Simulation summary

LAK on r²SCAN geometries run on reduced-density amorphous InGaZnO₄ (ρ = 5.53 g cm⁻³), O atom (bonded to 2 In and 2 Ga at 1.89 to 2.39 Å), pristine, quenched model 5 (remark: such values missed their lab check; a learned potential made the glass) finished: quadrupole coupling C_Q of ¹⁷O = 3.07 MHz
r²SCAN+rVV10 run on t-HfO₂ (P42/nmc), in-plane cell vectors of the polar phase's (111) plane scaled by +1% biaxial strain, own orientation of lowest energy (remark: not checked against measurements) finished: shortest edge of the pseudocubic cell = 5.058 Å, middle edge of the pseudocubic cell = 5.059 Å, longest edge of the pseudocubic cell = 5.196 Å
r²SCAN run on CoAl (space group Pm-3m), interstitial S, under 1 bar of S2, if no compound forms (remark: not checked against measurements; run without spin, though r2SCAN would give the crystal moments; the small cell strains the interstitial, raising its energy) finished: log10 of the solubility in S atoms per host atom (100 °C) = -78.2, log10 of the solubility in S atoms per host atom (400 °C) = -45.4, log10 of the solubility in S atoms per host atom (800 °C) = -30.1
r²SCAN+rVV10 run on adsorbate-free Co(0001), band of the twist of CH2 bonded to C and S (mixed with the rock of CH3 bonded to C; the lower in wavenumber of 2 such; one mode per cell) at the reacting site after the step EtSH → SEt* + H* (EtSH dissociates at a bond to H), 0.8 nm² supercell (remark: such values missed their lab check in r2SCAN+rVV10; the product may have lower forms) finished: harmonic wavenumber = 1003 cm-1, harmonic wavenumber with D in place of H = 743 cm-1
RPBE run on hcp Ti (224̄1)[11̄00] symmetric tilt grain boundary (remark: not checked against measurements; the work of separation may be too high; may not be converged; may depend on the cell's size) finished: work of separation = 3.07 J/m²
PBEsol on r²SCAN geometries run on interstitial Ni atom in amorphous hydrogenated silicon nitride, a-SiN:H, containing 20 at.% H, charge state -1, E_F at midgap, averaged over the lowest-energy site of each cell (remark: not checked against measurements; the glass is a bond-switching model; the guest binds to a flaw of the glass in some cells) finished: solution energy (against bulk Ni) = 1.90 eV, solution energy (against a free Ni atom) = -3.56 eV
scalar-relativistic CCSD(T) run on single gas-phase pair of neutral Zn and Te atoms, lowest-energy state found, with respect to the isolated atoms (remark: not checked against measurements) finished: interaction energy (1.3 Å apart) = 41.21 eV, interaction energy (1.4 Å apart) = 26.32 eV, interaction energy (1.5 Å apart) = 16.67 eV, interaction energy (1.6 Å apart) = 10.31 eV, interaction energy (1.8 Å apart) = 3.337 eV, interaction energy (2 Å apart) = 0.415 eV
HSE06-D3(BJ)//r²SCAN+rVV10 run on mono-H-terminated Si(111), one H per top-layer Si, etch step (*Si)SiF3 + HF(g) + H2O(g) → *SiH + H2O(g) + SiF4(g) (HF breaking the last Si-Si back bond, with H2O as the proton's relay; once the site has reacted with 2 HF), surface unit cell of 1.15 nm² (remark: r2SCAN+rVV10 missed its lab check on barriers; a lower path may exist) finished: activation barrier (from the adsorbed state) = 1.30 eV, transition-state energy (relative to the separated reactants) = 0.55 eV, reverse barrier (from the adsorbed products) = 1.86 eV, overall barrier (largest rise from any state to a later one, desorption included) = 1.30 eV
r²SCAN-D4//ωB97X-D3(BJ) run on gas-phase dissociative electron attachment e⁻ + SiMe2(OSiMe3)2 → (CH3)3SiOSi(CH3)2OSi(CH2)(CH3)2⁻ + H, parent molecule: octamethyltrisiloxane (remark: not checked against measurements) finished: thermochemical threshold energy at 0 K = 2.90 eV
rev-vdW-DF2//r²SCAN+rVV10 run on AlCl₃ adsorbed on amorphous Si₃N₄ with 4.3 NH₂ and 4.3 NH per nm², adsorbed as the whole molecule, 0.86 per square nanometre (remark: not checked against measurements; one small patch, and a learned potential made the glass; the surface is metastable, as it has a lower form) finished: adsorption energy (against half a free Al2Cl6 molecule) = -1.71 eV
r²SCAN run on amorphous phase of In-Ga-Zn-O with 1:1:2 cation stoichiometry, Zn atom (bonded to 4 O; to 5 O without the defect; 3.08 Å from the defect) at interstitial H (charge -1; as a hydroxyl; nearest metals In at 2.5 Å, In at 2.6 Å, Zn at 2.6 Å, Zn at 2.8 Å and In at 2.9 Å) (remark: such values missed their lab check; a learned potential made the glass; metals trap two of the electrons, and in HSE06 such forms are almost never as stable as charge +1) finished: quadrupole coupling C_Q of ⁶⁷Zn = 13.7 MHz, field-gradient asymmetry η = 0.49
r²SCAN run on near-interface Ge dangling bond (back bonds: 2 Ge, 1 O) in HfO₂ on Ge(001), 0.4 Å into the Ge from interface 2, the lower (001) face of Ge against HfO2, total charge +1, reaction: Ge-H + H on an anion → bare Ge + H2 (remark: one path at one site in one model; the end is hardly a minimum; the end differs between HSE06 and r2SCAN; only H's modes are counted; not checked against measurements) finished: zero-point correction to the forward barrier (with hydrogen) = -0.068 eV, zero-point correction to the forward barrier (with deuterium) = -0.048 eV, zero-point correction to the reverse barrier (with hydrogen) = -0.019 eV, zero-point correction to the reverse barrier (with deuterium) = -0.014 eV, zero-point correction to the reaction energy (with hydrogen) = -0.049 eV, zero-point correction to the reaction energy (with deuterium) = -0.034 eV